CsKZn2As2(11-20) slab [P-3m1], 10.5 Å film
functional: r2SCAN meta-GGA
surface energy: 0.42 J/m²

CoPtF6(10-10) slab [R-3], 5.8 Å film
functional: DFT (PBEsol)
surface energy: 0.46 J/m²